Calculated properties

Compound & Symmetry & Functional & Formation energy from the elements [eV per atom] \\
\hline
orthorhombic Ir₃Ru₃Hf₂ & Pmmm, no. 47 & r²SCAN & -0.54 \\